DFT results

At the LDA level, NbMnBr6 (No. 162) shows a maximum local spin moment of 4.021 μB.